compound & symmetry & case & theory & remark & log10 of the vacancy-to-host-atom ratio at which half of the bromine is trapped at 100 °C & log10 of the vacancy-to-host-atom ratio at which half of the bromine is trapped at 400 °C & log10 of the vacancy-to-host-atom ratio at which half of the bromine is trapped at 800 °C \\
\hline
Ta & Im-3m & Br trapped at a vacancy & PBEsol on rescaled r²SCAN geometries & not checked against measurements & -71.9 & -40.6 & -26.2 \\